First-principles data

At the HSE06 level, W2MoCo3 (Pmm2) shows a N(E) within ~0.2 eV of EF of 0.685 states/eV per atom.